Calculated properties

crystal; system; method; remark; mean ICOHP of the intact O–Ti back bonds before modification, for surface O bonded to 1 H of the added atoms [eV]; bond-averaged ICOHP for intact back bonds from surface O with 1 added H to neighboring Ti, after modification [eV]
initially bare anatase TiO2(001), after adsorbing 1.6 HF per nm²; 1.28 nm² cell; r2SCAN+rVV10; "a rebuilt layer, which a real surface needn't reach; from a provisional projection; the starting surface has a lower form"; -7.91; -7.10